Simulation summary

Within r2SCAN meta-GGA, orthorhombic CrNi6W (space group Pmm2) (-2% uniaxial strain along [010]) is found to have a mean density of states in a window of roughly ±0.4 eV centred on EF of 0.820 states/eV per atom and a largest local spin magnetic moment μ_spin of 2.567 Bohr magnetons.
orthorhombic AlGaPSb (space group Pmc21) was studied in r2SCAN meta-GGA, where its calculated bandgap equals 0.57 eV.